AgMg2GaTe4 in I-42m, (110) surface plane, AgGaTe2-terminated, with Te beneath, from the bulk band edges
functional: r2SCAN+rVV10
EA: 3.9 eV

Li4Ca2MgSi2N6 in C2/m, Si-site P (PSi), at the chemical potential limit most favorable to the defect
functional: r2SCAN with HSE06 band edges
remark: further charges may be stable
E_f(q = +1, EF = E_VBM): -1.68 eV
E_f(q = -1, EF = E_VBM): 5.42 eV

PuVBr6 in C2/m
functional: r2SCAN+U+rVV10
formation enthalpy: -1.4 eV atom⁻¹

gamma-Si3N4, Si-site Al (AlSi), on the 8a site, fractional coordinates 0.12, 0.12, 0.12
functional: DD-RSH-CAM
remark: further charges may be stable
(1+/1-) thermodynamic transition level above the valence band edge: 0.59 eV
(1+/1-) thermodynamic transition level below the conduction band edge: 4.81 eV

SrAl2Se4 in Cccm, Se-site F (FSe), Wyckoff position 8l (0.24, 0.92, 0)
functional: r2SCAN+rVV10 with HSE06 band edges
free-to-bound emission linewidth at 300 K (hole capture in charge state 0): 0.63 eV

beta-Li3TaO4 in C2/c, antisite Ta on the Li sublattice (TaLi), crystallographic site 8f, atomic coordinates (0.04, 0.1, 0.13)
functional: HSE06
(4+/2+) thermodynamic transition level above the valence band edge: 3.93 eV
(4+/2+) thermodynamic transition level below the conduction band edge: 2.28 eV
(2+/1+) thermodynamic transition level above the valence band edge: 4.44 eV
(2+/1+) thermodynamic transition level below the conduction band edge: 1.77 eV
(1+/0) thermodynamic transition level above the valence band edge: 4.64 eV
(1+/0) thermodynamic transition level below the conduction band edge: 1.57 eV

MgNi2Sb in Fm-3m, (100) surface plane, terminated by half a plane of MgSb, with 2 Ni beneath
functional: r2SCAN
E_vac − EF: 3.9 eV

YCr0.5Mn0.5O3 in Pnma, randomly mixed alloy
functional: HSE06
computed band gap Eg: 1.9 eV

δ-GaSe in P63mc, Sb on Se's site, site 2b at 1/3 2/3 0.61
functional: r2SCAN+rVV10 with HSE06 band edges
(0/1-) thermodynamic transition level above the valence band edge: 0.13 eV
(0/1-) thermodynamic transition level below the conduction band edge: 1.73 eV

cubic Sc2O3, N–vacancy defect pair (NO–VO)
functional: r2SCAN
remark: at or just beyond a band edge in HSE06
(1-/2-) thermodynamic transition level above the valence band edge: 4.78 eV

CdSn0.367Si0.633P2 in I-42d, randomly mixed alloy
functional: HSE06
computed band gap Eg: 2.0 eV

Cr6CN2 in P-31m, dilute Nb solute on Cr's site
functional: r2SCAN
remark: with a chemical potential of 0.0 eV for the replaced atom
enthalpy of solution from the pure element: -0.30 eV

Mg3WO6 in R-3, O-site Cl (ClO), crystallographic site 18f, atomic coordinates (0.02, 0.2, 0.4)
functional: r2SCAN with HSE06 band edges
remark: further charges may be stable
number of unpaired electrons in the +1 charge state: 0.00
number of unpaired electrons in the 0 charge state: 1

SrCaF4 in R-3m, (0001) surface plane, F-terminated, with Sr beneath, from the bulk band edges
functional: HSE06
EA: 0.2 eV

InGaVF6 in P312, (11-20) surface plane, F-terminated, with F, F and InGaV beneath
functional: r2SCAN+U
outward displacement of the outermost F atoms relative to the slab centre: -0.24 angstrom

Si-I, Ag–H defect pair (Ag_Si–H_i)
functional: HSE06
complex binding energy (positive means attraction) for Ag_Si⁰ + H_i¹⁺ -> (Ag_Si-H_i)¹⁺: 0.91 eV
complex binding energy (positive means attraction) for Ag_Si¹⁻ + H_i¹⁺ -> (Ag_Si-H_i)⁰: 1.50 eV
complex binding energy (positive means attraction) for Ag_Si⁰ + H_i¹⁻ -> (Ag_Si-H_i)¹⁻: 1.56 eV

BaDy2PdO5 in P4/mbm, (001) surface plane, terminated by half a plane of O, with BaPd beneath, from the bulk band edges
functional: HSE06
remark: 4f levels left out
EA: 2.5 eV

FeRuO4 in P21/c, (001) surface plane, O-terminated, with O and FeRu beneath
functional: r2SCAN
outward displacement of the outermost O atoms relative to the slab centre: -0.05 angstrom

SiSe2 in I-42d, Se-site N (NSe), at the chemical potential limit most favorable to the defect
functional: r2SCAN+rVV10 with HSE06 band edges
remark: further charges may be stable
defect formation energy with EF halfway between the VBM and CBM: 1.46 eV

Ti9Se2 in Pbam, neutral Ti-site vacancy (VTi), 4g site at (0.22, 0.21, 0), under Ti-rich conditions
functional: r2SCAN
formation energy: 1.6 eV

GeSiS4 in I-4, S on Si's site
functional: HSE06
(1-/2-) thermodynamic transition level above the valence band edge: 2.39 eV
(1-/2-) thermodynamic transition level below the conduction band edge: 1.19 eV

Sr2ZnSbP in P21/m, Sr-site Li (LiSr), crystallographic site 2e at (0.19, 0.25, 0.4), synthesis conditions most favoring the defect
functional: r2SCAN+rVV10 with HSE06 band edges
defect formation energy with EF halfway between the VBM and CBM: 1.11 eV

clinoenstatite (MgSiO3) in P21/c, Cl on O's site, site 4e at 0.13 0.02 0.74
functional: r2SCAN with HSE06 band edges
zero-phonon line (ZPL) for hole capture at q = 0: 5.35 eV
relaxation energy for hole capture in charge state 0: 2.33 eV
average phonon energy for hole capture in charge state 0: 73 meV
Huang–Rhys factor (lower bound) for hole capture in the 0 charge state: 32.2
classical NMP hole-capture barrier (initial charge state 0): 0.98 eV
luminescence band maximum for radiative capture of a hole by the defect with charge 0: 3.02 eV

ZrSe3 in P21/m, Se-site Br (BrSe), 2e site (0.74, 0.25, 0.45)
functional: r2SCAN+rVV10 with HSE06 band edges
remark: further charges may be stable
(1+/0) thermodynamic transition level above the valence band edge: 1.00 eV
(1+/0) thermodynamic transition level below the conduction band edge: 0.04 eV